r2SCAN run on K₂LiAlCl₆ (Fm3̄m) finished: enthalpy of formation = -2.05 eV atom⁻¹
r2SCAN run on Sr₆ON₂F₃ (C2/m) finished: Bader partial charge averaged over Sr sites = 1.42 e, Bader partial charge averaged over O sites = -1.56 e, Bader partial charge averaged over N sites = -2.00 e, Bader partial charge averaged over F sites = -0.91 e
r2SCAN run on CaLa₂MgCo (P4/mmm) finished: reflectance at a wavelength of 450 nm = 52 %, reflectance at a wavelength of 550 nm = 51 %, reflectance at a wavelength of 633 nm = 56 %, reflectance at a wavelength of 650 nm = 58 %
r2SCAN run on KCu₂(SO₄)₂(OH)₂ (C2/m) finished: C46 = 3.3 GPa
r2SCAN run on TbAc₂InO₆ (P2₁/c) finished: electron effective mass = 0.37 m0
r2SCAN run on La₂AgIn (P4/mmm) finished: Bader partial charge averaged over La sites = 1.23 e, Bader partial charge averaged over Ag sites = -1.22 e, Bader partial charge averaged over In sites = -1.23 e
r2SCAN run on Sc₂Co₃Al (P6₃/mmc) finished: Sc 3d PDOS per atom integrated over occupied states = 1.9, Sc 3d-band center vs. EF (occupied states) = -2.04 eV, Co 3d PDOS per atom integrated over occupied states = 7.8, Co 3d-band center vs. EF (occupied states) = -2.61 eV, Al 3p PDOS per atom integrated over occupied states = 2.8, Al 3p-band center vs. EF (occupied states) = -2.94 eV
HSE06 run on BiNiPuO6 (P-31c) finished: theoretical minimum direct band gap = 2.06 eV
r2SCAN run on CaPd2GaSi (P4/nmm) finished: C11 = 139 GPa, C12 = 72.2 GPa, C13 = 98.3 GPa, C33 = 144 GPa, C44 = 38.7 GPa, C66 = 26.6 GPa
r2SCAN run on CaNiPtSi₂ (I4̄m2) finished: reflectance at a wavelength of 450 nm = 37 %, reflectance at a wavelength of 550 nm = 45 %, reflectance at a wavelength of 633 nm = 57 %, reflectance at a wavelength of 650 nm = 59 %
r2SCAN run on BaAg₅Sn₂ (Immm) finished: enthalpy of formation = -0.17 eV atom⁻¹
r2SCAN+rVV10 run on BaSrGa (I4mm) finished: B0 = 18 GPa
r2SCAN run on La2Pd6BAs (R-3m) finished: imaginary part of the dielectric constant due to interband transitions at 3 eV = 9.7, imaginary part of the dielectric constant due to interband transitions at 5 eV = 8.6
r2SCAN+rVV10 run on NaGa₂PaI₈ (P2/m) finished: magnitude of CQ(Ga) = 19.7 MHz, frequency of the uppermost Ga NQR line = 9.97 MHz
r2SCAN run on MgV2Ir3 (P4/mmm) finished: unscreened Drude plasma energy = 5.10 eV, smallest principal value of unscreened ħω_p = 3.69 eV, lowest bulk plasmon energy = 13.75 eV, solar absorptivity of the opaque material = 37 %, luminous transmittance of a 10 nm thick film = 15 %, spectral width of the hyperbolic regime = 0.00 eV
HSE06 run on Cs₂Ho₂PuS₆ (C2/m) (remark: 4f levels left out) finished: theoretical minimum direct band gap = 2.21 eV
GW (G0W0@r2SCAN) run on SrPtO3 (Cmcm) finished: theoretical bandgap = 2.75 eV
r2SCAN run on CaY₂Al₉ (R3̄m) finished: B0 = 77 GPa
HSE06 run on Cu₂HgMnSe₄ (I4̄2m) finished: theoretical band gap in one spin channel = 2.16 eV
r2SCAN shifted to the HSE06 gap run on RbReO₃S (P2₁/c) finished: c-axis refractive index at 589 nm = 1.90, index of refraction along b at a wavelength of 589 nm = 2.02, index of refraction for 589 nm light polarized perpendicular to the bc-plane = 2.20
r2SCAN shifted to the HSE06 gap run on lead bromocarbonate (P4/mbm) finished: n∞ = 2.18, clamped-ion dielectric permittivity ε(∞) = 4.77, RI at 589 nm = 2.28, birefringence Δn at long wavelengths = 0.041, 589 nm birefringence = 0.059, V-number = 17
r2SCAN run on Nb2VB2 (P4/mbm) finished: nearest-neighbour B–B distance = 1.84 Å, first-neighbor distance r(Nb–B) = 2.42 Å, first-neighbor distance r(V–B) = 2.44 Å
r2SCAN+rVV10 run on SrSn3S4 (Pm) finished: Pugh's ratio B/G = 1.82, longitudinal wave velocity = 3.87 km s⁻¹, transverse wave speed cT = 2.18 km s⁻¹, vm = 2.43 km s⁻¹, θD = 248 K, κL,min = 0.54 W/m-K
r2SCAN run on LaRhGa₂ (P2₁/m) finished: electric field gradient Vzz at La = 9.26 ×10²¹ V/m², electric field gradient asymmetry η at the lanthanum nucleus = 0.09, magnitude of CQ(La) = 46.1 MHz, frequency of the uppermost La NQR line = 9.87 MHz, electric field gradient Vzz at Rh = 13.4 ×10²¹ V/m², electric field gradient asymmetry η at the rhodium nucleus = 0.26
r2SCAN+rVV10 run on Fr₂TlInCl₆ (Fm3̄m) finished: average QTAIM atomic volume of Fr = 45.6 Å³, average QTAIM atomic volume of Tl = 28.2 Å³, average QTAIM atomic volume of In = 13.4 Å³, average QTAIM atomic volume of Cl = 33.4 Å³
r2SCAN shifted to the HSE06 gap with spin–orbit coupling run on FrRb4Au5 (P4/mmm) finished: index of refraction at 589 nm for light polarized perpendicular to the c-axis = 3.22, c-axis refractive index at 589 nm = 3.23
r2SCAN run on alpha-niobium subcarbide (Pnma) finished: intraband plasma frequency = 2.24 eV, root-mean-square Fermi velocity = 3.67 ×10⁵ m/s, ρ·λ = 39.4 ×10⁻¹⁶ Ω m², lowest plasma frequency ωp = 2.08 eV, largest intraband plasma frequency = 2.51 eV, product of bulk resistivity and mean free path (ρ0λ) along the optimal axis = 32.0 ×10⁻¹⁶ Ω m²
r2SCAN run on Zr2ZnAl (P4/mmm) finished: imaginary part of the dielectric constant due to interband transitions at 0.5 eV = 66, imaginary part of the dielectric constant due to interband transitions at 0.75 eV = 55, imaginary part of the dielectric constant due to interband transitions at 1 eV = 31, imaginary part of the dielectric constant due to interband transitions at 1.25 eV = 22, imaginary part of the dielectric constant due to interband transitions at 1.5 eV = 19, imaginary part of the dielectric constant due to interband transitions at 2 eV = 16
r2SCAN run on Nb₂Pt₉Al (P4/mmm) finished: ε′(633 nm) = 15, imaginary relative permittivity (2nk) at 633 nm = 33
r2SCAN+rVV10 run on Rb₃TmY₂Se₆ (C2/m) (remark: 4f levels left out) finished: theoretical minimum direct band gap = 2.77 eV
r2SCAN run on ordered VW₀.₅Mo₀.₅ (P4/mmm) finished: mean imaginary dielectric constant ε₂ due to interband transitions at wavelengths of 800 to 2500 nm = 31
HSE06 run on CsEuVS₄ (P2₁/m) finished: theoretical minimum direct band gap = 1.26 eV